Crystal; Symmetry; System; Theory; Remark; Result
the aqueous equilibrium [Ge(OH)5]⁻ + C7H6O3 ⇌ [Ge(C7H4O3)(OH)3]⁻ + 2 H2O; -; ligand, in any protonation state: salicylate; DLPNO-CCSD(T)/CBS//B3LYP-D4 plus ωB97M-V/SMD solvation with no outer waters; not checked against measurements, and ωB97M-V/SMD's mean absolute error on binding constants is 9.3 log units; logarithmic equilibrium constant log K at 25 °C 7.7
amorphous Al2O3 capped with amorphous ZrO2; -; "Zr atom (bonded to 7 O at 2.03 to 2.60 Å; 2.4 Å from the defect's centre; 3.9 Å into the amorphous ZrO2 from the interface) at an O vacancy (charge 0; 4.1 Å into the amorphous ZrO2 from the interface) in a stack"; r²SCAN ΔSCF on HSE06 geometries; "atoms' shifts narrowly missed their lab check; one small model of the interface; includes a wider rearrangement of the stack"; Zr 3d binding energy shift with respect to the same atom without the defect -1.38 eV
aluminum nitride; -; yttrium at the aluminum position adjacent to a nitrogen monovacancy, charge -2, spin 1/2, about Cs symmetry; r²SCAN on HSE06 geometries; -; "total net spin on aluminum atoms 0.49 electrons; total net spin on nitrogen atoms 0.25 electrons; total net spin on yttrium atoms 0.26 electrons"
H_i defect in amorphous In-Sn-Zn oxide, cation ratio In:Sn:Zn = 1:1:1; -; mean over samples; DD-PBE0 + transition-state theory with r²SCAN prefactors; "a learned potential made the glass; the activation energy is too high, to judge by measurements on In-Ga-Zn oxides"; "log10 D (cm²/s) at 100 °C, EF at the CBM, with trapping in charge state -1 -19.5; log10 D (cm²/s) at 200 °C, EF at the CBM, with trapping in charge state -1 -15.7; log10 D (cm²/s) at 300 °C, EF at the CBM, with trapping in charge state -1 -13.3; log10 D (cm²/s) at 400 °C, EF at the CBM, with trapping in charge state -1 -11.5"
interstitial oxygen near the interfaces of SiO2 with the two polar faces of Al0.25Ga0.75N; -; 0.5 Å into the amorphous SiO2 from interface 2, the N face, (000-1), of Al0.25Ga0.75N against SiO2, bonded to 1 Ga + 1 Si at charge +2, bonded to 1 Ga + 1 Si at charge -2; HISS; "one site in one model; shallow levels aren't counted; includes a wider rearrangement of the stack; the defect moves or rebonds away from this site; its depth differs with its charge"; "stable charge state at the VBM of Al0.25Ga0.75N 2 e; most stable defect charge when the Fermi energy is at the bottom of the Al0.25Ga0.75N conduction band -2 e"
bare GaN film surface, (10-10) orientation; -; reaction WF6 → WF5* + F* (dissociative adsorption), 0.99 nm² cell; r²SCAN+rVV10; the saddle covers only a later part of the step; "Bader net atomic charge on the reacting Ga atom, transition state 1.78 e; Bader net atomic charge on the reacting N atom, transition state -1.55 e; Bader net atomic charge on the reacting W atom, transition state 3.29 e; Bader net atomic charge on the reacting F atom, transition state -0.74 e"
In2O3 in the Ia-3 structure with 3.12% substitution of In by As (9.5×10²⁰ cm⁻³); -; periodic array of neutral dopants, site beside 6 O, at the undoped r2SCAN lattice, site symmetry 1, no spin-orbit coupling; HSE06 on r²SCAN geometries; "not checked against measurements; another form is close in energy, and other methods may prefer it"; "shift caused by doping in the lowest of the levels split from the top of the valence band -0.296 eV; VBM spectral weight (lowest split component) 10 %; doping-induced shift of the second-lowest VBM-derived level -0.106 eV; spectral weight carried by the second-lowest component of the split valence band maximum 26 %; shift on doping of the third-lowest level of the split valence band edge 0.076 eV; spectral weight of the third-lowest level into which the valence band edge splits 55 %"
vanadium; Im-3m; interstitial fluorine, most stable site, F next to 6 V, F taken from F2 gas; PBEsol on rescaled r²SCAN geometries; "not checked against measurements; run without spin, though r2SCAN would give the crystal moments"; "solution energy without ZPE correction -2.04 eV; ZPE-corrected solution energy (ZPE from r2SCAN) -2.01 eV"
gas-phase dissociative electron attachment e⁻ + BMe2(SiMe3) → BMe(SiMe3)⁻ + CH3; -; -; B2GP-PLYP-D3(BJ)//ωB97X-D3(BJ); not checked against measurements; thermochemical reaction threshold ΔE(0 K) 3.84 eV
H2(ads) on Ru(0001) (2.5 CH3C5H4/nm² preadsorbed); -; 1.59 nm² cell; optB88-vdW//rev-vdW-DF2; "the same calculation in rev-vdW-DF2 missed its lab check on clean surfaces; an adsorbed state may be short-lived; it may split as it lands; the clean surface's cell may differ in width"; change in adsorption energy relative to the clean surface (positive = weaker binding) 0.17 eV
pristine aluminum (100) surface; -; one impact of a neutral 25 eV Ar atom, incident along the normal, on a line that passes 1.06 Å from Al at the top and 1.96 Å from Al at the top, slab at 0 K, at the moment of the greatest force on the projectile; r²SCAN molecular dynamics; one trajectory, not a mean; "F_net on the projectile 21.3 eV/Å; distance between the projectile and the nearest Al atom 1.66 Å; depth of the incident particle beneath the highest host atom (negative when above) -1.01 Å; projectile kinetic energy Ek 13.47 eV"
activated complex in the gas-phase protolytic reaction between GeClF3 and HF that yields GeF4 and HCl; -; singlet path; ωB97X-D3(BJ); -; "length of the developing hydrogen–chlorine bond 1.56 Å; Mayer's bond order for the nascent hydrogen-chlorine bond 0.49"
corundum (alumina); -; carbon at the aluminum position adjacent to gallium at the aluminum position, charge +3, spin 1, about C1 symmetry, nucleus: Al with 6 O at 1.83 to 2.00 Å, 3.26 Å from the atom with the most spin; DFT-HSE06; the isotropic part lacks core polarization; "²⁷Al isotropic hyperfine coupling constant -14.8 MHz; ²⁷Al dipolar hyperfine coupling b (A∥ = a_iso + 2b) 0.63 MHz"
hydrogen loss from adsorbed CH3CH(CH3)NCCH3 (CH3CH(CH3)NCCH3* → CH3CH(CH3)NCCH2* + H*) on the Ni/Si-terminated NiSi(010) slab with bulk axes b < a < c; -; -; optB88-vdW//rev-vdW-DF2; the same calculation in rev-vdW-DF2 missed its lab check; Ea from the adsorbed reactant 1.04 eV
Zn-for-S substitution in a freestanding 2H-phase MoS2 monolayer; -; -; DFT-HSE06; not checked against measurements; ΔHf (q = 0) from hcp Zn and α-S 3.30 eV
surface step HfNCl3* + H* → HfNCl2* + HCl* on the Hf/N-terminated (100) face of HfN; -; -; harmonic transition-state theory on rev-vdW-DF2; "this method missed its lab check on barriers; freeing the products takes more than this barrier; a much lower path may exist; the path's real top is probably higher; only an estimate, as no saddle converged; a reactant or product has no intact minimum"; "log10 of the forward rate constant in s⁻¹ at 200 °C, per site at unit coverages -15.4; log10 of the forward rate constant in s⁻¹ at 300 °C, per site at unit coverages -10.4; log10 of the forward rate constant in s⁻¹ at 400 °C, per site at unit coverages -6.9"
the reaction SiFI2* → SiFI* + I* on Mo/Si-terminated tetragonal MoSi2(110); -; -; rev-vdW-DF2; not checked against measurements; energy of reaction with all species adsorbed separately 0.25 eV
Si4O5N2 film on the Si(001) substrate; -; "N atom (bonded to 3 Si at 1.70 to 1.74 Å; 2.4 Å from the defect's centre; 2.1 Å into the amorphous Si4O5N2 from the interface) at a Si dangling bond (backed by two N and one O) with added Cl (charge 0; 2.3 Å into the amorphous Si4O5N2 from the interface) in a stack"; r²SCAN ΔSCF on HSE06 geometries; "atoms' shifts narrowly missed their lab check; one small model of the interface"; nitrogen 1s binding energy minus its average over the interior of the amorphous Si4O5N2 lacking the defect -0.20 eV
the aqueous cleavage of the Al-N bond of AlF2(H2O)-NHAl(OH)2(H2O) (a cluster model of AlN) by F⁻; -; 3 further explicit waters, etchant at 1 mol/L, a path on which the metal first binds the new group; B3LYP-D4/C-PCM; "this method missed its lab check; the metal has fewer neighbors than in many solids, so may react far more easily than its film; the metal may hold too few waters; ωB97M-V's barriers on metals are below measured ones; forms with a further bridge, which can be much lower, were left out"; ΔG(lower → upper point) at T = 25 °C using the barrier-determining pair from ωB97M-V 40.8 kJ mol⁻¹
Ag; Fm-3m; Ga migration by the vacancy mechanism, path: the lowest for long-range travel, on Ag's site, paired with a vacancy of Ag; RPBE; -; migration barrier 0.43 eV
gaseous Co(MeCp)(C4H6)⁺; -; doublet, cation of: (butadiene)(methylcyclopentadienyl)cobalt; ωB97X-D3(BJ); -; "min. Co-C distance (centre to ligand) 2.039 Å; longest center-to-ligand Co–C distance 2.136 Å; C4H6-Co-MeCp angle 162 degrees"
Sc-substituted polar orthorhombic Hf0.25Zr0.75O2 with Sc on 12.5% of cation sites and 3.12% of the O sites vacant to compensate it; -; stress-free, one quasi-random Zr21Hf7Sc4O62 cell; DFT-PBEsol; not checked against measurements; average high-frequency dielectric constant ε∞ 5.31
amorphous In-Zn oxide (In:Zn = 2:1); -; In atom (bonded to 5 O at 2.04 to 2.25 Å), defect-free, quenched sample 8; r²SCAN with semicore states; "such values missed their lab check, which had only other elements; a learned potential made the glass"; nuclear quadrupole interaction constant C_Q(¹¹⁵In) 238 MHz
Al- and W-codoped o-Hf0.5Zr0.5O2 (Pca2₁), Al at 6.25% and W at 3.12% of the cation sublattice; -; stress-free, one quasi-random Zr15Hf14Al2WO64 cell, uniform polarization reversal with oxygen crossing the cation planes, through Pbcm; DFT-PBEsol; not checked against measurements; "polarization switching barrier 151.6 meV per formula unit; energy difference between the reversed and initial states at fixed dopant positions 9.3 meV per formula unit; half the switched polarization along c 76.7 μC/cm²"
elementary step cyclo[CCH2CH2CHCCHCH2CH]* + O* -> cyclo[CCHCH2CHCCHCH2CH]* + OH* on the Pt(111) surface; -; -; RPBE//rev-vdW-DF2; -; Ea relative to separately adsorbed reactants 1.44 eV
threefold-coordinated Si with a dangling bond and three Si neighbours near the interface of SiO2 with Si0.75Ge0.25(001) pseudomorphically strained to Si; -; 0.8 Å into the Si0.75Ge0.25 from interface 2, total charge 0, reaction: Si• + H2 → Si-H + H; HISS; "one path at one site in one model; an end point may not be fully relaxed; the same calculation in HSE06 missed its lab check"; reaction energy referenced to isolated reactants, with the products fully separated 1.10 eV
α-cristobalite SiO2(101) at a hydroxyl coverage of 4.9 nm⁻² (one OH per silanol Si); -; "reaction O-SiH2(NMe2)* + H2O → O-SiH2(OH)* + HNMe2 (co-reactant's ligand exchange; following O-H* + SiH2(NMe2)2 → O-SiH2(NMe2)* + HNMe2; the grafted Si is bonded to one O of the surface), 1.63 nm² cell"; r²SCAN+rVV10; -; "d_Si–O (newly formed bond, final state) 1.67 Å; d_H–O (newly formed bond, final state) 0.97 Å"
NH4⁺-assisted Zr–O cleavage by aqueous HF2⁻ in the Zr(OH)3-OZr(OH)3 model of ZrO2; -; 3 further explicit waters, etchant at 1 mol/L, its parts already together, a path on which the metal first binds the new group; ωB97M-V/SMD//B3LYP-D4; "this method missed its lab check; includes the metal's uptake of water; the metal may hold too few waters; forms with a further bridge, which can be much lower, were left out"; "Gibbs free energy of the reactant complex relative to the separated reactants at 25 °C -66.0 kJ mol⁻¹; free energy of the Zr–F bond-forming transition state TS1 relative to the isolated reactants at 25 °C -55.5 kJ mol⁻¹; Gibbs free energy at 25 °C of intermediate Int1 (after the metal binds a new ligand other than water, before bond cleavage) referenced to the infinitely separated reactants -120.0 kJ mol⁻¹; Gibbs energy of the second transition state relative to the separated reactants, Zr–F forms and Zr–O breaks, 25 °C -86.9 kJ mol⁻¹; relative free energy of the bond-intact second intermediate bearing a new non-aqua ligand on the metal (25 °C, sum of isolated reactants set to zero) -153.1 kJ mol⁻¹; G(TS3, 2 H transfers) − ΣG(isolated reactants) at 25 °C -119.7 kJ mol⁻¹"
a 4-atom Nb cluster on bare MgO(100); -; lowest form found, unreacted with the surface; DFT-PBEsol; the same calculation in r2SCAN+rVV10 missed its lab check; "binding energy per atom relative to isolated adatoms (positive = bound) 3.27 eV; ΔE for detaching one adatom to infinite separation on the surface 5.25 eV; formation energy per atom relative to the bulk metal 2.70 eV; E_2 + E_2 − EN (adsorbed clusters, N the total number of atoms) 3.92 eV"
dissociation of adsorbed Si3H8 into SiH3SiH2SiH2* and H* on Si-terminated WSi2(112) (tetragonal phase) bearing 4.0 N(CH3)2 per nm²; -; 1.24 nm² cell; r²SCAN+rVV10//rev-vdW-DF2; the same calculation in rev-vdW-DF2 missed its lab check on clean surfaces' barriers; "Ea from the adsorbed reactant 0.73 eV; activation energy of the reverse reaction from the separately adsorbed products 1.47 eV; apparent activation energy relative to the gas-phase reactant 0.29 eV; ΔΔE_TS (covered − clean, each vs. gas phase) 0.54 eV"
substrate-free Hf0.5Zr0.5O2 film with a thickness of 8 cation layers, cut parallel to the (101) plane of the polar Pca21 crystal; -; polar axis c, Hf and Zr in alternate planes, with 1 × (O replaced by N on the positive face and H⁺ added on the negative face) per 37 Å² cell; HSE06 on r²SCAN+rVV10 geometries; "not checked against measurements; sensitive to the arrangement of H"; vacuum level (VL) offset of the +P face with respect to the −P face 0.86 eV
the reaction AlH(CH3)2* → AlH(CH3)* + CH3* on Al/Ni-terminated NiAl(110) precovered with 1.2 iPr-amd per nm²; -; 1.64 nm² cell, iPr-amd: N,N'-diisopropylacetamidinate; rev-vdW-DF2; this method missed its lab check on clean surfaces' barriers; "Ea from the adsorbed reactant 0.45 eV; activation energy of the reverse reaction from the separately adsorbed products 0.21 eV; apparent activation energy relative to the gas-phase reactant -1.28 eV"